First-principles data

## rhombohedral MgCd₃S₂Se₂ in R3m, no. 160, +2% biaxial strain in the (0001) plane
PBEsol results
E(ε) − E(0): 5.758 meV atom⁻¹
mean in-plane stress (negative in compression): 2.377 GPa

## tetragonal Ag₆SnSO₈ in I4₁/amd, no. 141, -1% biaxial strain in the (110) plane
r2SCAN results
E(ε) − E(0): 0.857 meV atom⁻¹
mean in-plane stress (negative in compression): -0.795 GPa

## sigma-Ta₂Al in P4₂/mnm, no. 136, +0.5% uniaxial strain along [100]
PET-MAD-S 1.6 (machine-learned potential) results
E(ε) − E(0): 0.337 meV atom⁻¹
σ (uniaxial, tension positive): 1.278 GPa

## cubic Mg₄SiGeO₈ in F4̄3m, no. 216, +1.5% biaxial strain in the (001) plane, other dimensions held
rigid-ion Morse (force field) results
E(ε) − E(0): 5.292 meV atom⁻¹
mean in-plane stress (negative in compression): 5.383 GPa

## W5Te8 in C2/m, +0.75% uniaxial strain along [001]
PET-OMat-S (machine-learned potential) results
E(ε) − E(0): 0.428 meV atom⁻¹
σ (uniaxial, tension positive): 0.737 GPa

## hexagonal PtNi₇ intermetallic in P6̄m2, no. 187, +2.4% biaxial strain in the (0001) plane, other dimensions held
PBEsol results
remark: doubtful
E(ε) − E(0): 20.64 meV atom⁻¹

## orthorhombic MoNiAg₂Al₆ intermetallic in Amm2, no. 38, -1% uniaxial strain along [100]
PET-MAD-S 1.6 (machine-learned potential) results
E(ε) − E(0): 0.798 meV atom⁻¹
σ (uniaxial, tension positive): -1.753 GPa

## cubic manganese cobalt boride (Mn₂Co₂₁B₆) in Fm3̄m, no. 225, +0.75% biaxial strain in the (001) plane
PET-OMat-S (machine-learned potential) results
E(ε) − E(0): 1.276 meV atom⁻¹
mean in-plane stress (negative in compression): 2.753 GPa

## TiS in P-6m2, +2.4% biaxial strain in the (11-20) plane, other dimensions held
PET-OMAD-S (machine-learned potential) results
E(ε) − E(0): 18.15 meV atom⁻¹
mean in-plane stress (negative in compression): 8.099 GPa

## Sn4GeS4Se6 in P3m1, +1.2% uniaxial strain along [0001]
rev-vdW-DF2 results
E(ε) − E(0): 0.145 meV atom⁻¹
σ (uniaxial, tension positive): 0.287 GPa

## Nb2AlC MAX phase in P63/mmc, +3.6% uniaxial strain along [11-20], other dimensions held
PET-MAD-S 1.6 (machine-learned potential) results
E(ε) − E(0): 16.63 meV atom⁻¹
σ (uniaxial, tension positive): 9.756 GPa

## cubic NbCo₄Pt intermetallic in F4̄3m, no. 216, -1.5% biaxial strain in the (001) plane
PBEsol results
E(ε) − E(0): 6.824 meV atom⁻¹
mean in-plane stress (negative in compression): -6.247 GPa

## wurtzite copper(I) hydride, +1.2% biaxial strain in the (0001) plane
SevenNet-l3i5+D3(BJ) (machine-learned potential) results
E(ε) − E(0): 0.931 meV atom⁻¹
mean in-plane stress (negative in compression): 1.662 GPa

## rhombohedral Sc₂Au₂Cd₃ intermetallic in R3̄m, no. 166, -3.6% biaxial strain in the (0001) plane, other dimensions held
PET-MAD-S 1.6 (machine-learned potential) results
E(ε) − E(0): 37.49 meV atom⁻¹
mean in-plane stress (negative in compression): -8.970 GPa

## orthorhombic rubidium tantalum niobium oxide (Rb₂TaNbO₆) in Imm2, no. 44, +3.38% shear strain between [010] and [100]
r2SCAN results
E(ε) − E(0): 5.154 meV atom⁻¹
shear component of the stress tensor: 3.598 GPa

## rhombohedral SiCl₃ in R3̄, no. 148, +0.75% shear strain between [1-100] and [11-20]
HSE06+D3 results
E(ε) − E(0): 0.026 meV atom⁻¹
shear component of the stress tensor: 0.025 GPa

## tetragonal La₂RhIn₈ intermetallic in P4/mmm, no. 123, +1.5% shear strain between [001] and [110]
PET-OMat-S (machine-learned potential) results
E(ε) − E(0): 0.574 meV atom⁻¹
shear component of the stress tensor: 0.479 GPa

## cubic indium(III) nitride, +2.25% shear strain between [110] and [001]
rVV10 results
E(ε) − E(0): 1.898 meV atom⁻¹
shear component of the stress tensor: 1.680 GPa

## hexagonal CaGaAsO in P6₃mc, no. 186, +2.25% shear strain between [0001] and [1-100]
SevenNet-l3i5 (machine-learned potential) results
E(ε) − E(0): 0.686 meV atom⁻¹
shear component of the stress tensor: 0.508 GPa

## InNbO4 in P2/c, +1.5% uniaxial strain along [010]
PET-OMat-S (machine-learned potential) results
E(ε) − E(0): 1.261 meV atom⁻¹
σ (uniaxial, tension positive): 2.102 GPa

## InGa₂TeSe₂, two-dimensional crystal, +2% uniaxial strain in its plane, at right angles to a shortest lattice vector
PET-OMAD-S (machine-learned potential) results
E(ε) − E(0): 2.161 meV atom⁻¹
uniaxial membrane stress (negative in compression): 1.015 N/m

## Mn4N in Pm-3m, +3% biaxial strain in the (110) plane, other dimensions held
LDA results
remark: doubtful
E(ε) − E(0): 35.07 meV atom⁻¹
mean in-plane stress (negative in compression): 17.76 GPa

## orthorhombic IrCo₆Ni₅ intermetallic in Cmmm, no. 65, +4.5% uniaxial strain along [001], other dimensions held
PET-OMat-S (machine-learned potential) results
E(ε) − E(0): 18.77 meV atom⁻¹
σ (uniaxial, tension positive): 11.72 GPa

## Pt7Al in Fm-3m, +1% uniaxial strain along [111]
MACE-MPA-0 (machine-learned potential) results
E(ε) − E(0): 1.164 meV atom⁻¹
σ (uniaxial, tension positive): 2.421 GPa

## rhombohedral rubidium potassium zinc phosphide (Rb₂K₂ZnP₂) in R3̄m, no. 166, +1.2% uniaxial strain along [1-100]
LDA results
E(ε) − E(0): 0.474 meV atom⁻¹
σ (uniaxial, tension positive): 0.379 GPa

## tetragonal manganese phosphide (Mn₃P) in I4̄, no. 82, +1.6% uniaxial strain along [001]
SevenNet-l3i5 (machine-learned potential) results
E(ε) − E(0): 1.114 meV atom⁻¹
σ (uniaxial, tension positive): 2.149 GPa

## W5Ge3 in I4/mcm, +4.5% shear strain between [100] and [001]
CHGNet 0.3.0 (machine-learned potential) results
E(ε) − E(0): 2.932 meV atom⁻¹
shear component of the stress tensor: 1.431 GPa

## trigonal indium copper titanium chloride (InCuTiCl₆) in P312, no. 149, +0.75% biaxial strain in the (0001) plane
PBEsol results
E(ε) − E(0): 0.335 meV atom⁻¹
mean in-plane stress (negative in compression): 0.298 GPa

## Co4Ga in I4/m, -2.4% biaxial strain in the (001) plane
LDA results
E(ε) − E(0): 11.19 meV atom⁻¹
mean in-plane stress (negative in compression): -7.655 GPa

## monoclinic Sc₂Cr₂CSi₂ in C2/m, no. 12, +2% uniaxial strain along [001]
SevenNet-l3i5 (machine-learned potential) results
remark: doubtful: it relaxed to a cell whose proportions differ from the given one's by over 8%
E(ε) − E(0): 1.892 meV atom⁻¹
σ (uniaxial, tension positive): 2.205 GPa

## monoclinic Ag₂HfS₂Se in C2/m, no. 12, +2% uniaxial strain along [010], other dimensions held
PET-OMat-S (machine-learned potential) results
E(ε) − E(0): 2.245 meV atom⁻¹
σ (uniaxial, tension positive): 1.484 GPa

## monoclinic iron nickel telluride (FeNi₂Te₄) in C2/m, no. 12, +1% biaxial strain in the (100) plane, other dimensions held
PET-OMat-S (machine-learned potential) results
E(ε) − E(0): 1.930 meV atom⁻¹
mean in-plane stress (negative in compression): 1.419 GPa